Computed values

- Al1 F1 O1 (#31): r²SCAN bulk modulus 155 GPa
- FeOsO4 (iron osmium oxide) (#13): r²SCAN+U bulk modulus 215 GPa
- Na3Cu3O4 (C2/m): r²SCAN+U bulk modulus 70 GPa
- KTP-type NaV(PO4)F: r²SCAN+U bulk modulus 56 GPa
- LiBa3Ni2N3 (Cccm): r²SCAN bulk modulus 64 GPa
- Ba2 H3 La1 O6 Ti3 (#194): r²SCAN bulk modulus 130 GPa
- NaSr5Ni5O15 (sodium strontium nickel oxide) (#5): r²SCAN+U bulk modulus 109 GPa
- Al3 B1 O6 (#2): r²SCAN bulk modulus 219 GPa